Simulation summary

PBE predicts that tetragonal ZrWTe8 (P422) (+1% biaxial strain in the (110) plane) has a density of electronic states g(E) within roughly 0.2 eV on either side of the Fermi level of 0.286 states/eV per atom.
GFN1-xTB (tight binding) predicts that rhombohedral VTiCN (R3m) (-1% uniaxial strain along [1-100]) has a mean atomic volume of 8.7 Å³/atom.
r2SCAN gives trigonal Al3As2Sb (P3m1) a calculated smallest direct gap of 1.182 eV.
LDA gives orthorhombic perovskite SrZrO3 (Pnma) (remark: doubtful: it includes the strain energy of another functional's geometry) a ΔEf of -3.68 eV atom⁻¹. In the lab, it shows a formation enthalpy of -422.6 kcal/mol, or -3.665 eV/atom (298 K).